First-principles data

Crystal; Symmetry; System; Method; Remark; Result; experimental value
WTaS2Se2; P3m1; Br_S center (next to 3 W), 1-in-8 replacement; PBE+D3(BJ); doubtful: the average over energy may be far from the value at the Fermi level itself, and can even change the other way; electronic DOS in a window of about ±0.4 eV centered on the Fermi energy 0.351 states/eV per atom; -
InN; -; (11-20) film, about 7 Å thick; SCAN; -; ionization energy 5.57 eV; -
Ba2SrCo3O6 (barium strontium cobalt oxide); C2; -; rigid-ion Morse (force field); -; "polycrystalline shear wave velocity 2.229 km s⁻¹; θD from elastic constants 291.7 K"; -
ordered Ga0.2Al0.8Sb(1 0 0) surface; Imm2; t_film = 8.7 Å; PET-OMat-S (machine-learned potential); -; specific surface energy 0.52 J m-2; -
In3AsP2; P4mm; -; RPBE+D3; -; electronic DOS in a window of about ±0.4 eV centered on the Fermi energy 0.382 states/eV per atom; -
Al2GaScSiO8; Cm; -; DFT (PBE); doubtful: the cell and its end members may not have kept one structure; mixing energy relative to Ga2Al2SiO8 and Sc2Al2SiO8 in the Cm structure 40.39 meV per atom; -
In3Al2GaN6 (indium aluminum gallium nitride); P31m; -; DFT (PBEsol); doubtful; εs 11.5; -
NbC (niobium carbide); F-43m; (1 1 0) surface, t_film = 10.2 Å; DFT (r2SCAN); doubtful: it includes the strain energy of another functional's geometry; specific surface energy 2.13 J m-2; NbC (Fm-3m): mean surface energy = 2.35 J/m²
ZrTiN2; R-3m; -; PW91; -; electronic DOS in a window of about ±0.4 eV centered on the Fermi energy 0.376 states/eV per atom; -
SnMg2SiN4(1 0 0) surface; I-4; t_film = 4.7 Å; DFT (PBE); -; specific surface energy 1.52 J m-2; -
SnZn3MgSiO8; R3m; -; DFT (r2SCAN); -; computed band-gap energy 2.30 eV; -
LaTe3 (lanthanum telluride); Cmcm; atomically thin sheet, layer number N = 1; PBE+D3(BJ); -; E_form -1.03 eV atom⁻¹; -